Calculated properties

| Compound | System | Theory | Remark | net Rh deposition per ALD cycle at 300 °C [atoms/nm²] |
|---|---|---|---|---|
| thermal ALD of Rh on Rh(111) from [RhCl(CO)2]2, then (CH3)3CNH2 | doses: 10 Pa for 2 s then 100 Pa for 10 s, with 5 s purges | a mean-field microkinetic model on rev-vdW-DF2 (worse than guessing on published processes) | this model missed its lab check; the model has no sink for the precursor's carbon, so any that stays limits growth; by-products leave only because the model's crowding weakens their binding; unlimited, CVD-like growth from an endless supply of gas | 4.2 |